ωB97M-V//r2SCAN+rVV10 predicts that N2O adsorbed on a free monolayer of MoS2 (coverage 0.72 per nm², intact) (remark: not checked against measurements) has a binding energy to the surface (negative if bound) of -0.20 eV.